According to r²SCAN+U, NbMnF₆ (space group Fm3̄m) has a m*_DOS (electrons) of 38 m0, an effective density of states in the conduction band at 300 K of 5.8e+21 per cm³, an energy of the next same-spin conduction band above the lowest conduction band of 0.00 eV, an effective mass (holes) of 7.7 m0, a hole density-of-states effective mass of 8.5 m0 and an effective DOS Nv (T = 300 K) of 6.2e+20 per cm³.
At the r2SCAN meta-GGA level, EuPdAl4Si2 (space group P4/mmm) shows a real part of the relative permittivity at 633 nm of 7.3 and an imaginary part of the dielectric function at 633 nm of 22.